First-principles data

## ReO3-type tungstia, -0.75% biaxial strain in the (001) plane
GGA-PBE results
calculated E_gap: 0.59 eV
experiment: unstrained WO3 (P21/c): band gap = 2.8 eV (approximate)

## VPtTe₄ (#10), -3% biaxial strain in the (001) plane
PBE+D3(BJ) results
maximum first-shell bond length around tellurium: 2.741 Å
perpendicular strain ε_⊥ along the (001) normal: 3.310 %